Calculated properties

At the rev-vdW-DF2 level, MnSSe [P-3m1, #164] (superlattice, 2/2 stacking) shows a net magnetization of 0.88 Bohr magnetons per atom. At the r²SCAN level, CsHTe [P21/m] shows a volume of 40.4 Å³ per atom. At the r²SCAN level, GaIrRuTi [R-3m, #166] (superlattice, 4/4 stacking) shows a density of states N(E) averaged over approximately E_F ± 0.4 eV of 0.318 states/eV per atom. According to HSE06+D3, a two-dimensional structure of BSe (bilayer, parallel stacking, Se over Se) has a theoretical band gap of 3.42 eV.